DFT-LDA gives half-Heusler PtHfGe a bulk modulus of 175 GPa. DFT (PBEsol) predicts that Sn₃Sr₂O₈ (space group C2/m) has a volume of 14.9 Å³ per atom. AM05 gives Pt₃Mo (space group I4/mmm) a density of states within about 0.2 eV of the Fermi level of 0.763 states/eV per atom and a mean Fermi velocity of 4.329 10⁵ m/s. r2SCAN+D3(BJ) gives wurtzite-derived zinc silicon nitride ((001) plane strained biaxially by +1%) a lowest optical phonon at the zone centre (negative if imaginary) of 144.2 cm⁻¹, a mean electronic relative permittivity of 4.796 and a long-wavelength refractive index (mean over directions) of 2.190. Experimentally, ZnSiN2 (Pna21) has a refractive index of 2.205 (film, at 676.4 nm, along c, TE max guided mode, assumed to be n_z). HSE06 hybrid DFT predicts that Ti₂BC (space group Amm2) has a lowest optical phonon at the zone centre (negative if imaginary) of 309.9 cm⁻¹. DD-RSH-CAM gives SrMg2O3 (space group Immm) a theoretical smallest direct gap of 6.811 eV. PBEsol+DMFT predicts that HfVCN (space group P4/nmm) has a largest lasting moment of a d shell in the paramagnet of 0.216 μB, a largest instantaneous moment of a d shell of 1.777 μB and a mass enhancement of the quasiparticles of 1.247. DFT-LDA gives Sn₂Ca (space group P3̄m1) (+1.5% uniaxial deformation along [112̄0]) a lowest optical phonon at the zone centre (negative if imaginary) of 137.2 cm⁻¹. DFT-LDA gives KIrO2 (space group P63/mmc) a mean electron mass of 1.10 electron masses. r2SCAN meta-GGA predicts that ZnCd₅SSe₅ (space group R3) ((0001) biaxial strain, ε∥ = +1%, ε⊥ = 0) has an energy relative to the unstrained cell of 2.095 meV/atom and a mean in-plane stress, positive in tension of 1.204 GPa. optB88-vdW gives SnMo₃S₇Te (space group P3m1) (+1% uniaxial deformation along [11̄00]) a density of states within about 0.4 eV of the Fermi level of 0.100 states/eV per atom. rev-vdW-DF2 predicts that AgAuCa₂ (space group P4/mmm) (remark: without LO-TO splitting) has a top optical phonon of 196 cm⁻¹. PBEsol+DMFT gives CMo2 (space group P-3m1) a largest lasting moment of a d shell in the paramagnet of 0.058 μB, a largest instantaneous moment of a d shell of 1.748 μB and a mass enhancement of the quasiparticles of 1.104. HSE06 hybrid DFT gives MoWTaNb (space group Cmm2) a theoretical band gap of 0.00 eV. r2SCAN meta-GGA gives Cd₃InZn (space group Cm) (remark: without LO-TO splitting) a top optical phonon of 184 cm⁻¹. DFT (PBEsol) gives MgCd2Hg2Se5 (space group I-4m2) a shear modulus (Hill average) of 14.72 GPa, a Young's modulus (Hill average) of 40.25 GPa, an elastic constant C11 of 75.78 GPa, an elastic constant C12 of 32.34 GPa, an elastic constant C13 of 45.04 GPa and an elastic constant C33 of 59.60 GPa. r2SCAN+D3(BJ) predicts that SbNS2F6 (space group C2/m) (at 1 GPa) has a volume of 15.5 Å³ per atom. MS-PBEl gives PdCuZnAl (space group P4mm) an energy of formation of -0.50 eV per atom. DFT (PBEsol) predicts that Al₂Ga₂Sr₂TeS₇ (space group Cm) (-1.2% uniaxial deformation along [100]) has a static permittivity of 9.9. HSE06 hybrid DFT gives YLaMg₄ (space group F4̄3m) ((110) plane strained biaxially by -1.5%) a density of states within about 0.2 eV of the Fermi level of 0.753 states/eV per atom, an energy relative to the unstrained cell of 3.247 meV/atom and a mean in-plane stress, positive in tension of -1.281 GPa. HSE06 hybrid DFT predicts that cubic RbMgCl₃ has a theoretical smallest direct gap of 6.011 eV. HSE06 hybrid DFT gives Na2SnGeCl6 (space group R3) a theoretical band gap of 4.64 eV. r2SCAN meta-GGA predicts that B₂NP (space group P4̄m2) has a volume of 8.6 Å³ per atom. r2SCAN meta-GGA gives rock-salt zirconium nitride (space group Fm3̄m) (+4.5% shear deformation between [001] and [110]) (remark: without LO-TO splitting) a top optical phonon of 491 cm⁻¹.